{"compound": "Al3P2As", "space_group": "P3m1", "system": "(11-20) surface, 9.9 Å film", "method": "DFT-HSE06", "EA [eV]": 4.43}
{"compound": "Rb2CO3", "space_group": "No. 193", "system": "(10-11) slab, slab thickness = 4.1 Å", "method": "PBE0@PBE", "valence band maximum below the vacuum level [eV]": 5.27}
{"compound": "omega-phase Zr", "method": "SCAN", "average DOS within approximately ±0.4 eV of the Fermi level [states/eV per atom]": 0.937}
{"compound": "In2S2Te", "space_group": "No. 5", "method": "rev-vdW-DF2", "heat of formation [eV/atom]": -0.47}
{"compound": "W5Ti", "space_group": "No. 65", "method": "DFT-PBE", "average DOS within approximately ±0.2 eV of the Fermi level [states/eV per atom]": 0.489}
{"compound": "TaAs2", "space_group": "No. 12", "system": "(1 1 0) slab, slab thickness = 12.5 Å", "method": "DFT-PBEsol", "work function Φ [eV]": 5.03}
{"compound": "Bi2SbGaTe6", "space_group": "Cm", "system": "sheet, 1 layer", "method": "r²SCAN+rVV10", "heat of formation [eV/atom]": -0.14}
{"compound": "ZrHfCN", "space_group": "No. 160", "method": "DFT-PBEsol", "average DOS within approximately ±0.4 eV of the Fermi level [states/eV per atom]": 0.231}
{"compound": "Sn2GeSiO8", "space_group": "No. 47", "system": "Ge_Sn× defect (site 1 of 2), 24 atoms/cell", "method": "DFT-PBE", "mean radial shift ⟨Δr⟩ of the defect's first neighbours (negative if inward) [angstrom]": -0.094, "max. displacement of host atoms [angstrom]": 0.128}
{"compound": "Cd5STe4", "space_group": "R3m", "method": "DFT-PBE", "heat of formation [eV/atom]": -0.46}
{"compound": "CuPt-ordered GaAlAs2", "space_group": "R3m", "system": "(11-20) surface, 4.1 Å film", "method": "HSE06@PBE", "calculated Eg (direct) [eV]": 2.536}
{"compound": "brookite TiO2", "space_group": "No. 61", "system": "(0 1 0) slab, slab thickness = 9.3 Å", "method": "DFT-HSE06", "calculated electronic band gap [eV]": 4.21, "experimental value": "bulk TiO2 (brookite, Pbca): band gap 3.2 eV"}